RPBE ΔSCF on r2SCAN+rVV10 geometries gives a surface Ir atom (bonded to O and 9 Ir, and to Sn of the adsorbate; 1.2 Å below the adsorbate-free surface's top heavy atom) beside intact adsorbed Sn(NMe2)4 on Ir(111), with a quarter layer of O in fcc hollows (2×2) (coverage 0.98 per nm²) (remark: its lab check passed, but had no case like this; partly dissociated, with a bond stretched by over 18%) a core-level Ir 4f7/2 binding energy (from the Fermi level, calibrated to one measured line) of 60.75 eV and a core-level Ir 4f7/2 binding-energy shift (relative to the substrate's own line) of -0.05 eV.